DFT results

formula; symmetry; functional; volume [Å³/atom]
MgS2SeZn2; P3m1; DFT (PBE); 22.2